Calculated properties

According to hybrid DFT (HSE06), a near-interface Ge vacancy in SiO2/Si0.75Ge0.25(001) (Si0.75Ge0.25 pseudomorphic to Si) (7.7 Å deep in Si0.75Ge0.25 from interface 1, site coordinated by 1 Ge and 3 Si) (remark: one site in one model; shallow levels aren't counted) has a stable charge with the Fermi level at the VBM of Si0.75Ge0.25 of 0.00 e and a stable charge with the Fermi level at the CBM of Si0.75Ge0.25 of -2 e.